Crystal & Space group & System & Theory & Average outward displacement of the defect's nearest neighbors [angstrom] & Maximum host-atom displacement Δr_max [angstrom] \\
\hline
Hf2ZrW3N6 & P-6 & neutral W-on-Hf antisite (site 2 of 2), 36-atom cell & PBEsol & -0.046 & 0.071 \\
orthorhombic Mg₃PAs & Pmm2 & neutral As on the P site (AsP), 30-atom simulation cell & PBEsol & 0.041 & 0.103 \\
rhombohedral Sb & R3̄m & neutral vacancy (VSb), 32-atom simulation cell & PBEsol & -0.063 & 0.204 \\
tetragonal VTaN & P4/nmm & neutral Ta vacancy defect (Va_Ta), 24-atom simulation cell & r2SCAN & 0.075 & 0.169 \\
rock-salt PbTe & - & neutral Pb vacancy defect (VPb), 32-atom simulation cell & PBEsol & 0.002 & 0.031 \\
trigonal GeSi₂ & P3m1 & neutral Si vacancy defect (VSi) (site 8 of 8), 36-atom simulation cell & LDA & -0.306 & 0.583 \\
In3GaPAs3 & Pmm2 & neutral In-on-Ga antisite, 32-atom cell & PBEsol & 0.139 & 0.141 \\
alpha-cristobalite SiO2 & P41212 & neutral Si vacancy, 24-atom cell & PBEsol & -0.205 & 0.577 \\
monoclinic ordered Ge₀.₄Si₀.₆ & Cm & neutral Si on the Ge site (SiGe) (next to 4 Ge), 30-atom simulation cell & PBEsol & -0.041 & 0.042 \\
GeSi5 & P2/m & neutral Si-on-Ge antisite, 24-atom cell & PBE & -0.037 & 0.043 \\
monoclinic SnSi₂O₆ & C2 & neutral Si on the Sn site (SiSn), 36-atom simulation cell & PBE & -0.318 & 0.403 \\
ZrCoBi & F-43m & neutral Co vacancy, 48-atom cell & PBE & -0.026 & 0.034 \\